First-principles data

Crystal	Symmetry	Case	Theory	Result
Mg14GaSn	Amm2	-	r2SCAN	length of lattice vector a 10.09 angstrom; b-axis lattice constant 6.555 angstrom; length of lattice vector c 10.72 angstrom
monoclinic ScAlNa2Se4	P2/m, #10	-	HSE06	length of lattice vector a 6.685 angstrom; b-axis lattice constant 3.821 angstrom; length of lattice vector c 7.263 angstrom; D_calc 4.079 g/cm3; nearest-neighbor distance averaged over all atoms 2.711 angstrom; average nearest-neighbor distance around Se (CN = 6) 2.821 angstrom
AlCu5	-	slab model of the (10-10) surface, ~8 Å slab cut parallel to the {11-20} planes of the hexagonal parent structure	PBEsol	length of lattice vector a 4.165 angstrom; b-axis lattice constant 4.418 angstrom; nearest-neighbor distance averaged over all atoms 2.467 angstrom; out-of-plane distance between the outermost atoms 6.195 angstrom
γ2-Al8Mn5	-	tantalum atom occupying a manganese lattice site (next to 7 Al and 5 Mn), 1 out of 10	r2SCAN	length of lattice vector a 12.99 angstrom; length of lattice vector c 7.959 angstrom; average distance from the impurity site to the 12 nearest atoms 2.760 angstrom; per-atom volume change ΔV/V0 3.304 %